DFT results

rhombohedral In$_{3}$GaAs$_{4}$ (R3m, No. 160) by r2SCAN => lattice constant a 4.244 Å, lattice constant c 83.30 Å
tetragonal La$_{2}$Pt$_{2}$Pd$_{4}$B (I4/mmm, No. 139) by r2SCAN => lattice constant a 6.069 Å, lattice constant c 8.571 Å